Simulation summary

We ran CCSD(T)//ωB97X-D3(BJ) on the reaction IrO2Cl2(g) + e⁻ → IrO2Cl⁻(g) + Cl(g) (remark: not checked against measurements; some of this molecule's thresholds have a large triples correction) and found that its thermochemical threshold E_th(0 K) is -1.40 eV.

When a Zn atom (bonded to 4 O; 2.73 Å from the defect) at interstitial H (charge +1; as a hydroxyl; nearest metals Zn at 2.3 Å, Zn at 2.4 Å, Zn at 2.5 Å, Zn at 2.7 Å and Zn at 3.0 Å) in amorphous gallium-zinc oxide (1:5 Ga:Zn) is calculated with HSE06 on r²SCAN geometries (remark: such values missed their lab check; a learned potential made the glass), the ⁶⁷Zn quadrupolar coupling constant C_Q is 18.2 MHz.

When the reaction O-H* + Hf(MeCp)2Me2 → O-Hf(MeCp)2Me* + CH4 (Hf(MeCp)2Me2 = dimethylbis(methylcyclopentadienyl)hafnium) at a full inhibitor layer of aniline (bound by aniline + OH* → C6H6N* + H2O; 4.2 per nm²) on a-HfO2 slab with 6.7 surface OH per nm² (cell footprint 1.19 nm², gas pressure set to 10 Pa) is calculated with transition-state theory on rev-vdW-DF2//r²SCAN+rVV10 (remark: not checked against measurements; crowded by its periodic images; from a constrained structure, not a true saddle; one patch of a glass that a learned potential made; with estimated vibrations), the log10(k/s⁻¹) from the adsorbed state at 250 °C is -38.3.

When Ta(NMe2)5 adsorbed on Si(100)-(2×1), with one Cl on each dimer atom (coverage 0.85 per nm², intact) is calculated with RPBE-D3//r²SCAN+rVV10 (remark: not checked against measurements; the gap nearly closes, so it's sensitive to the cell and method), the adsorption energy (negative if bound) is -0.63 eV.